## Mg6As3Bi (No. 166), under biaxial strain of -1.5% in the (0001) plane
rSCAN results
calculated energy gap: 0.00 eV

## intermetallic Gd5Co6In11 (No. 65)
PBE+U results
largest on-site spin moment: 6.970 Bohr magnetons